Simulation summary

Task: estimate the PBEsol result for rhombohedral LiS₂Sm (R3̄m, #166) (sheared by +1.12% between the [0001] and [112̄0] axes) (remark: without LO-TO splitting).
Answer: highest zone-center phonon 265 cm⁻¹

Q: What does PBEsol give for trigonal Fe₃Ni₂Pt (P3m1, #156)?
A: The formation energy is 0.05 eV per atom.